Calculated properties

1. Nb4Ta2CN5 (100) (C2/m), 5.6 Å thick film: DFT-LDA (remark: doubtful: it includes the strain energy of another functional's geometry) surface energy 3.01 J/m²
2. NaScGe2O6 (C2/c), (001) surface, 8.0 Å film: MACE-MPA-0 (machine-learned potential) surface energy 1.13 J/m²
3. InAu3Sc2 (10-10) (P-3m1), 4.1 Å thick film: mBEEF (remark: doubtful: it includes the strain energy of another functional's geometry) surface energy 1.15 J/m²
4. Au4Ta (110) (I4/mmm), 8.2 Å thick film: PET-MAD-S 1.6 (machine-learned potential) surface energy 1.46 J/m²
5. AlRh4 (110) (I4/m), 4.2 Å thick film: r2SCAN meta-GGA surface energy 2.63 J/m²
6. Rh2SrAs2 (001) (P21/c), 16.7 Å thick film: MACE-MPA-0 (machine-learned potential) surface energy 0.73 J/m²
7. W6V5Ta (001) (Immm), 13.0 Å thick film: DFT (PBEsol) surface energy 3.26 J/m²
8. Ir2TaZr (110) (P4/mmm), 6.3 Å thick film: DFT (PBEsol) surface energy 2.57 J/m²
9. AuZr8 (100) (I4/mmm), 9.6 Å thick film: DFT (PBEsol) surface energy 1.89 J/m²
10. MgZrPtPd (F-43m), (110) surface, 6.9 Å film: r2SCAN+D3(BJ)+SOC (remark: doubtful: it includes the strain energy of another functional's geometry) surface energy 1.78 J/m²
11. Mg4NbRh5 (P4/mmm), (110) surface, 8.8 Å film: HSE06 hybrid DFT (remark: doubtful: it includes the strain energy of another functional's geometry) surface energy 1.75 J/m²
12. PdNiGe (P-62m), (10-10) surface, 21.5 Å film: DFT (PBEsol) surface energy 1.76 J/m²
13. MnV3 (110) (Fm-3m), 8.2 Å thick film: MACE-MPA-0 (machine-learned potential) surface energy 2.60 J/m²
14. ScCuOS (P4/nmm), (100) surface, 3.6 Å film: HSE06 hybrid DFT surface energy 0.59 J/m²
15. ζ′-SnAu5 (10-10), 7.4 Å thick film: MACE-MPA-0 (machine-learned potential) surface energy 0.58 J/m²
16. TlSr (110) (Pm-3m), 14.2 Å thick film: r2SCAN+D3(BJ) surface energy 0.69 J/m²
17. RhInO3 perovskite (100), 5.4 Å thick film: HSE06 hybrid DFT surface energy 1.68 J/m²
18. Y2Pt2Sn (P4/mbm), (100) surface, 11.4 Å film: HSE06 hybrid DFT (remark: doubtful: it includes the strain energy of another functional's geometry) surface energy 1.40 J/m²
19. InTi2N (10-10) (P63/mmc), 5.3 Å thick film: HSE06 hybrid DFT (remark: doubtful: it includes the strain energy of another functional's geometry) surface energy 2.10 J/m²
20. MoNb2Zr (110) (P4/mmm), 4.6 Å thick film: r2SCAN meta-GGA surface energy 2.10 J/m²
21. Zn2AgBa (11-20) (R-3m), 4.5 Å thick film: r2SCAN+SOC surface energy 0.69 J/m²
22. MgCs2I4 (100) (I4/mmm), 5.8 Å thick film: DFT (PBEsol) surface energy 0.09 J/m²
23. Sn2Al2Ba3 (100) (Immm), 11.4 Å thick film: HSE06 hybrid DFT (remark: doubtful: it includes the strain energy of another functional's geometry) surface energy 0.78 J/m²
24. Pb4BaSe5 (010) (Immm), 9.3 Å thick film: HSE06 hybrid DFT surface energy 0.25 J/m²
25. ZnMg2Si (010) (Amm2), 11.7 Å thick film: MS-PBEl (remark: doubtful: it includes the strain energy of another functional's geometry) surface energy 0.93 J/m²
26. HfTa4C5 (I4/m), (110) surface, 10.0 Å film: DFT (PBEsol) surface energy 2.92 J/m²
27. Zn2HgCd2S5 (010) (Cm), 4.0 Å thick film: SevenNet-0 (machine-learned potential) surface energy 0.24 J/m²
28. AuCsF6 (11-20) (R-3), 11.9 Å thick film: WC (remark: doubtful: it includes the strain energy of another functional's geometry) surface energy 0.04 J/m²
29. ZnSnPSb (Cc), (010) surface, 12.7 Å film: vdW-DF-C09 (remark: doubtful: it includes the strain energy of another functional's geometry) surface energy 0.74 J/m²
30. PdPtBa2 (100) (P21/m), 17.1 Å thick film: r2SCAN meta-GGA surface energy 0.65 J/m²
31. AuRuTa (110) (I4mm), 4.7 Å thick film: LAK (remark: doubtful: it includes the strain energy of another functional's geometry) surface energy 1.56 J/m²
32. AlBiO3 (100) (Pnma), 8.1 Å thick film: r2SCAN meta-GGA surface energy 1.13 J/m²